{"compound": "TS for Cd-Te bond rupture in Cd(OH)(H2O)2-TeH (cluster model of CdTe) by aqueous OH⁻", "system": "3 further explicit waters, etchant at 1 mol/L, hydrolysis; at this point: Cd-Te breaks", "method": "ωB97M-V/SMD//B3LYP-D4", "Cd-Te Wiberg bond order (bond to the leaving group)": 0.04, "IAO charge on the central Cd atom [e]": 1.53, "leaving Te atom charge (IAO) [e]": -0.77}
{"compound": "first saddle point on the reaction path for Cd–Te bond rupture by HF in water-solvated Cd(OH)(H2O)2-TeH (cluster model for CdTe)", "system": "3 further explicit waters, etchant at 1 mol/L, a path on which the metal first binds the new group; at this point: Cd-F forms", "method": "ωB97M-V/SMD//B3LYP-D4", "Cd-Te Wiberg bond order (bond to the leaving group)": 0.43, "IAO charge on the central Cd atom [e]": 1.45, "leaving Te atom charge (IAO) [e]": -0.67, "Wiberg index of the developing Cd···F bond": 0.04}